Compound & Case & Theory & Remark & Distance from the attacked Hf to the leaving O [Å] & Distance from the attacked Hf to the molecule's O [Å] & Distance from the molecule's O to the transferred H [Å] & Distance from the leaving O to the transferred H [Å] \\
\hline
HfSiO$_{4}$ in non-crystalline form & reaction Hf-O + H2O → Hf-OH + H-O of one molecule with one Hf-O bond, at one 1.98 Å bond picked as typical, with the attacked Hf bonded to 6 O, and the leaving O to 1 Si and 1 Hf at an angle of 134° to the bond, in the product & r2SCAN+rVV10 & a learned potential made the glass; other bonds change too; the attacked bond doesn't fully break & 2.15 & 2.14 & 3.30 & 1.01 \\
HfO$_{2}$ in non-crystalline form & reaction Hf-O + H2O → Hf-OH + H-O of one molecule with one Hf-O bond, post-reaction structure, one 2.08 Å bond selected for a low transition state, 6 O on the attacked Hf, 3 Hf on the leaving O, angles to that bond at O of 106° and 147° & r2SCAN+rVV10 & a learned potential made the glass; other bonds change too; the attacked bond doesn't fully break & 2.24 & 2.10 & 3.81 & 0.99 \\
HfAl$_{2}$O$_{5}$ in non-crystalline form & reaction Hf-O + H2O → Hf-OH + H-O of one molecule with one Hf-O bond, at one 2 Å bond picked as typical, with the attacked Hf bonded to 7 O, and the leaving O to 1 Al and 2 Hf at angles of 103° and 121° to the bond, in the product & r2SCAN+rVV10 & a learned potential made the glass; other bonds change too; the attacked bond doesn't fully break & 2.25 & 2.07 & 3.39 & 0.99 \\